We ran PBEsol on r2SCAN geometries on interstitial Y in amorphous Si₂N₂O (Fermi level at mid-gap) (remark: not checked against measurements; a learned potential made the glass; the guest binds to a flaw of the glass in some cells) and found that its minimum-energy charge state q is 1 e. When an Ir interstitial (Irᵢ) in hexagonal gallium nitride (charge 0, spin 1/2, about Cs symmetry, nucleus: Ga with 2 N at 1.85 to 1.88 Å and 1 Ir at 2.21 Å, 2.21 Å from the atom with the most spin) is calculated with DD-PBE0 on HSE06 geometries (remark: the isotropic part lacks core polarization), the isotropic hyperfine parameter a(⁶⁹Ga) is -41.2 MHz and the axial hyperfine coupling constant b of ⁶⁹Ga (with A∥ = a + 2b) is 1.02 MHz. We ran RPBE-D3//r2SCAN+rVV10 on CoCp(CO)2 adsorbed on α-cristobalite SiO2(101) with 4.9 F per nm² (coverage 0.61 per nm², intact) (remark: not checked against measurements) and found that its ΔE_ads (negative means binding) is -0.50 eV. When a shorted capacitor of polar (Pca21) HfO2 (001) between W(110) electrodes (8 cation planes thick, bcc W strained to fit the film, abrupt single-domain model, polarization counted from cubic fluorite, with 1/2 H added for each outermost cation at its top interface, polarized away from the top interface, at the interface that the polarization points away from) is calculated with r2SCAN+rVV10 (remark: not checked against measurements), the maximum height of the film's O atoms above its outermost cation plane is 1.39 Å. When Co_5 on clean AlN(10-10) (unreacted with the surface) is calculated with rev-vdW-DF2 (remark: the same calculation in r2SCAN+rVV10 missed its lab check), the heaped or upright form energy, taken relative to the flat-lying form is 0.84 eV. We ran rev-vdW-DF2 on the splitting of adsorbed CH₃O into adsorbed HCHO and one hydrogen adatom on the nitrogen-terminated (10-11) plane of epsilon-phase TaN and found that its d(C–H) at the transition state for the bond being cleaved is 1.43 Å, its TS imaginary mode frequency with a frozen slab (absolute value) is 969 cm-1, its transition-state net Bader charge of the adsorbate is -0.92 e and its E_ZPE(TS) − E_ZPE(IS) is -0.15 eV. When the reaction SiH4(g) → SiH3* + H* (dissociative adsorption) at the two atoms of one dimer (bare As and bare As) on clean AlAs(001)-c(4×4)β (the dimer is the middle one of its block, 1.28 nm² cell) is calculated with HSE06-D3(BJ)//r2SCAN+rVV10 (remark: not checked against measurements; other bonds change too), the E_rxn of the product vs. separated reactants is 0.48 eV. When the reaction Hf-O + CH3OH → Hf-OCH3 + H-O of one molecule with one Hf-O bond in amorphous HfSiO4 (at one 2.19 Å bond picked as typical, with the attacked Hf bonded to 7 O, and the leaving O to 1 Si and 2 Hf at angles of 87° and 136° to the bond) is calculated with rev-vdW-DF2 on r2SCAN+rVV10 geometries (remark: not checked against measurements; a learned potential made the glass; other bonds change too; the search is unsure in glasses with a metal), the reactant complex energy with respect to the isolated molecule and the empty glass is -0.89 eV.